DFT results

Compound	Space group	Case	Method	Remark	Result
Mg3Cd5C4	P-43m	-	MACE-MPA-0 (machine-learned potential)	-	highest zone-centre vibration of the computed cell 365.7 cm⁻¹
Sn2Ge3Si3	Pm	-	r2SCAN+SOC	-	formation energy 0.1 eV/atom
Pt6GaSb	Fm-3m	-	PET-OMat-S (machine-learned potential)	-	longitudinal speed of sound in a polycrystal 3.807 km/s; transverse speed of sound in a polycrystal 1.583 km/s; elastic Debye temperature 211.0 K
TiPtGe	P-6m2	-	SevenNet-l3i5 (machine-learned potential)	-	lowest optical phonon at the zone centre (negative if imaginary) 73.59 cm⁻¹
SrLaAg2P2	P-3m1	-	r²SCAN	-	lowest optical phonon at the zone centre (negative if imaginary) 85.16 cm⁻¹
Zr3C2	R-3c	-	PET-OMAD-S (machine-learned potential)	without LO-TO splitting	highest zone-center phonon 560 cm-1
AgCu2Al	P4/mmm	-	PET-OMAD-S (machine-learned potential)	-	bulk modulus 126 GPa
InGa3PAs3	Pmm2	-	SCAN	-	calculated band gap 0.6 eV
CsRbK4Te2H2	I4/mmm	uniaxial [110] strain of -1.5%	PET-MAD-S 1.6 (machine-learned potential)	-	volume 33 Å³/atom
CaCuSi2	P6_3/mmc	-	r²SCAN	doubtful: the k-mesh, or the interpolation on it, may be too coarse	density of states within about 0.2 eV of the Fermi level 0.260 states/eV per atom
InGaTe3	Cmc2_1	-	r2SCAN+D3(BJ)	-	volume 32 Å³/atom
Ta2MoSi6	C222	-	mBEEF	doubtful: it includes the strain energy of another functional's geometry	formation energy -0.4 eV/atom
Sc2InAl2N5	R-3m	(0001) biaxial strain, ε = -1.2%	HSE06	-	calculated smallest direct gap 2.765 eV
CuIn2SnBi	P3m1	-	r²SCAN	-	calculated band gap 0.0 eV
GeSb4Se7	P-3m1	+4.5% shear strain between [1-100] and [0001]	HISS	-	calculated band gap 0.5 eV
Hf2ZrSnSe6S2	C2	-	SOGGA	doubtful: it includes the strain energy of another functional's geometry	energy of mixing from Hf2ZrSnSe8 and Hf2ZrSnS8 in the C2/m structure 2.472 meV/atom